First-principles data

[DFT-r2SCAN] Cd₂TeSe in Pmc2₁: electron effective mass m* = 0.09 m_e
[SG4] Mo₄Te₅S₃ in Cm (remark: doubtful): electron effective mass m* = 0.74 m_e
[EV93] Cd₃Hg₂STe₄ in R3m: electron effective mass m* = 0.05 m_e
[TM] ZrSnS₄ in C2/c: electron effective mass m* = 0.67 m_e
[r2SCAN+rVV10] Mo₂O₂Br₃Cl₅ in P1: electron effective mass m* = 1.41 m_e
[DFT-r2SCAN] Sr₃SeTe₂ in Immm (remark: doubtful): electron effective mass m* = 0.38 m_e
[DFT-PBEsol] ScGa₂F₉ in P-3m1: electron effective mass m* = 0.58 m_e
[DFT-r2SCAN] zirconium germanate (ZrGeO₄) in I4₁/amd: electron effective mass m* = 0.66 m_e
[r2SCAN+D3(BJ)] N₂SI₂ in P2₁/c: electron effective mass m* = 2.02 m_e
[r2SCAN-L] BaSr3Sn2O8 in Amm2: electron effective mass m* = 0.38 m_e
[vdW-DF2] Cs₂Cu₂Cd₂Se₃S in Cm: electron effective mass m* = 0.28 m_e
[vdW-DF2] BaSrH₂Br₄ in Pm: electron effective mass m* = 0.65 m_e